Calculated properties

We ran revPBE+D3 on tetragonal ZnEu₂Ge₂OS₆ in P4̄2₁m and found that its ΔEf is -1.3 eV atom⁻¹.